Computed values

## SrCu2S2 (Fddd)
r2SCAN + spin-orbit coupling results
valence-band spin splitting Δv: 0.00 meV
linear spin-splitting coefficient for holes: 0.00 eV Å
spin splitting of the conduction band: 0.00 meV
conduction-band spin-splitting coefficient α: 0.00 eV Å

## CsBiGeO4 (P21/m)
r2SCAN + spin-orbit coupling results
valence-band spin splitting Δv: 0.00 meV
linear spin-splitting coefficient for holes: 0.00 eV Å
spin splitting of the conduction band: 0.00 meV
conduction-band spin-splitting coefficient α: 0.00 eV Å

## C6H4LiNO3 (C2/c)
r2SCAN + spin-orbit coupling results
valence-band spin splitting Δv: 0.00 meV
linear spin-splitting coefficient for holes: 0.00 eV Å
spin splitting of the conduction band: 0.00 meV
conduction-band spin-splitting coefficient α: 0.00 eV Å

## K2BiWO4(PO4) (Ibca)
r2SCAN + spin-orbit coupling results
valence-band spin splitting Δv: 0.00 meV
linear spin-splitting coefficient for holes: 0.00 eV Å
spin splitting of the conduction band: 0.00 meV
conduction-band spin-splitting coefficient α: 0.00 eV Å

## C2H9GeNO (Pnma)
r2SCAN + spin-orbit coupling results
valence-band spin splitting Δv: 0.00 meV
linear spin-splitting coefficient for holes: 0.00 eV Å
spin splitting of the conduction band: 0.00 meV
conduction-band spin-splitting coefficient α: 0.00 eV Å

## AgInHfTe3 (Cmcm)
r2SCAN + spin-orbit coupling results
valence-band spin splitting Δv: 0.00 meV
linear spin-splitting coefficient for holes: 0.00 eV Å
spin splitting of the conduction band: 0.00 meV
conduction-band spin-splitting coefficient α: 0.00 eV Å

## AgIr(SO4)2 (C2/m)
r2SCAN + spin-orbit coupling results
valence-band spin splitting Δv: 0.00 meV
linear spin-splitting coefficient for holes: 0.00 eV Å
spin splitting of the conduction band: 0.00 meV
conduction-band spin-splitting coefficient α: 0.00 eV Å

## AlSBr (Pca21)
r2SCAN + spin-orbit coupling results
valence-band spin splitting Δv: 220 meV
spin splitting of the conduction band: 0.00 meV

## C12H20 (P-1)
r2SCAN + spin-orbit coupling results
valence-band spin splitting Δv: 0.00 meV
linear spin-splitting coefficient for holes: 0.00 eV Å
spin splitting of the conduction band: 0.00 meV
conduction-band spin-splitting coefficient α: 0.00 eV Å

## SrAlO(BO3) (Pccn)
r2SCAN + spin-orbit coupling results
valence-band spin splitting Δv: 0.00 meV
linear spin-splitting coefficient for holes: 0.00 eV Å
spin splitting of the conduction band: 0.00 meV
conduction-band spin-splitting coefficient α: 0.00 eV Å

## xenotime yttrium(III) phosphate
r2SCAN + spin-orbit coupling results
valence-band spin splitting Δv: 0.00 meV
linear spin-splitting coefficient for holes: 0.00 eV Å
spin splitting of the conduction band: 0.00 meV
conduction-band spin-splitting coefficient α: 0.00 eV Å

## Sr3S2Cl2 (C2/m)
r2SCAN + spin-orbit coupling results
valence-band spin splitting Δv: 0.00 meV
linear spin-splitting coefficient for holes: 0.00 eV Å
spin splitting of the conduction band: 0.00 meV
conduction-band spin-splitting coefficient α: 0.00 eV Å

## Si (elemental silicon) (Pbam)
r2SCAN + spin-orbit coupling results
valence-band spin splitting Δv: 0.00 meV
linear spin-splitting coefficient for holes: 0.00 eV Å
spin splitting of the conduction band: 0.00 meV
conduction-band spin-splitting coefficient α: 0.00 eV Å

## Sr4SnTe5 (I4)
r2SCAN + spin-orbit coupling results
valence-band spin splitting Δv: 0.00 meV
spin splitting of the conduction band: 13 meV

## Sb2O3 (P212121)
r2SCAN + spin-orbit coupling results
valence-band spin splitting Δv: 25 meV
spin splitting of the conduction band: 0.00 meV
conduction-band spin-splitting coefficient α: 0.09 eV Å

## InSnBr2F (P21/m)
r2SCAN + spin-orbit coupling results
valence-band spin splitting Δv: 0.00 meV
linear spin-splitting coefficient for holes: 0.00 eV Å
spin splitting of the conduction band: 0.00 meV
conduction-band spin-splitting coefficient α: 0.00 eV Å

## Sn(SeO3)2 (stannic selenite) (Pa-3)
r2SCAN + spin-orbit coupling results
valence-band spin splitting Δv: 0.00 meV
linear spin-splitting coefficient for holes: 0.00 eV Å
spin splitting of the conduction band: 0.00 meV
conduction-band spin-splitting coefficient α: 0.00 eV Å

## C-type GaP3O9 (Cc)
r2SCAN + spin-orbit coupling results
valence-band spin splitting Δv: 0.00 meV
spin splitting of the conduction band: 0.00 meV

## YAgOS (R-3m)
r2SCAN + spin-orbit coupling results
valence-band spin splitting Δv: 0.00 meV
linear spin-splitting coefficient for holes: 0.00 eV Å
spin splitting of the conduction band: 0.00 meV
conduction-band spin-splitting coefficient α: 0.00 eV Å

## Al(OH)2Cl·2H2O (C2/c)
r2SCAN + spin-orbit coupling results
valence-band spin splitting Δv: 0.00 meV
linear spin-splitting coefficient for holes: 0.00 eV Å
spin splitting of the conduction band: 0.00 meV
conduction-band spin-splitting coefficient α: 0.00 eV Å

## C2H2O4Pb (lead diformate) (P212121)
r2SCAN + spin-orbit coupling results
valence-band spin splitting Δv: 0.00 meV
spin splitting of the conduction band: 92 meV

## empressite (AgTe)
r2SCAN + spin-orbit coupling results
valence-band spin splitting Δv: 0.00 meV
linear spin-splitting coefficient for holes: 0.00 eV Å
spin splitting of the conduction band: 0.00 meV
conduction-band spin-splitting coefficient α: 0.00 eV Å

## CsAlBP2O8(OH) (P21/c)
r2SCAN + spin-orbit coupling results
valence-band spin splitting Δv: 0.00 meV
linear spin-splitting coefficient for holes: 0.00 eV Å
spin splitting of the conduction band: 0.00 meV
conduction-band spin-splitting coefficient α: 0.00 eV Å

## Ca2AsP (P3m1)
r2SCAN + spin-orbit coupling results
valence-band spin splitting Δv: 0.00 meV
spin splitting of the conduction band: 0.00 meV
conduction-band spin-splitting coefficient α: 0.06 eV Å